Computed values

crystal, system, functional, remark, result
"hydroxylated α-cristobalite SiO2(101) (single silanols, 4.9 OH/nm²)", "band of the symmetric C-H stretch of CH3 bonded to N (mixed with the C-H stretch of CH3 bonded to N; 6 modes per cell) at the reacting site after the step Hf-O-H* + Hf(NMe2)4 → Hf-O-Hf(NMe2)3* + HNMe2 (earlier: HfCl4 binds at O-H and loses Cl as HCl, then H2O replaces the grafted group's Cl with OH, releasing HCl (three times)), in-plane cell area of 1.6 nm²", r2SCAN+rVV10, the product may have lower forms, bond length averaged over the stretching bonds 1.101 Å; Cartesian interatomic force constant along the bond 27.3 eV/Å²
β-Si3N4(0001) with 6.0 NH2/nm² and 6.0 NH/nm², "band of the Si-N stretch of NH2 bonded to Si (mixed with the motion of the slab's own bonds; 6 modes per cell) at the reacting site before the step N-MoF5* + NH3 → N-MoF4(NH2)* + HF (earlier: MoF6 binds at N-H and loses F as HF; one surface proton had also moved), in-plane cell area of 1.5 nm²", rev-vdW-DF2, -, bond length averaged over the stretching bonds 1.726 Å
amorphous InGaZnO4 with 6.9 OH per nm², "band of the Zn-O stretch of O bonded to two Ga and two Zn (mixed with the Zn-C stretch of CH2 bonded to C and Zn; one mode per cell) at the reacting site after the step O-H* + ZnEt2 → O-ZnEt* + C2H6, 1.2 nm² cell", rev-vdW-DF2, "one small patch, and a learned potential made the glass; the product may have lower forms", bond length averaged over the stretching bonds 1.939 Å
otherwise H-terminated Si(001)-2×1, "band of the symmetric Ge-H stretch of GeH3 bonded to Sn (one mode per cell) at the reacting site after the step Ge2H6(g) → GeH3* + GeH3* (at the two atoms of one dimer (bare Si and bare Sn)), in-plane cell area of 2.4 nm²", GGA-PBEsol, the product may have lower forms, bond length averaged over the stretching bonds 1.535 Å